## As_Si at the a-Ti0.50Si0.50/Si contact (sample 11, plane 2, site 1, neighbours: 1 Ti, 4 Si)
a tunnelling model on HSE06 + SOC results
log10(contact resistivity in ohm-cm²): -9.20

## In for Si in plane 3 (site 1, with 4 Si as neighbours) at a contact of amorphous Ti0.33Si0.67 on Si, sample 2
a tunnelling model on HSE06 + SOC results
log10(contact resistivity in ohm-cm²): -9.14

## B in a void of the film (site 1, with 2 Ti and 4 Si as neighbours) at a contact of amorphous Ti0.50Si0.50 on Si, wide sample 8
a tunnelling model on r2SCAN (VASP, relaxed) results
log10(contact resistivity in ohm-cm²): -8.96

## substitutional Ga on Si site 1 of plane 3, with 4 Si nearest neighbors, in sample 2 of an amorphous Ti0.50Si0.50 contact to Si
a tunnelling model on r2SCAN (VASP, relaxed) results
log10(contact resistivity in ohm-cm²): -8.90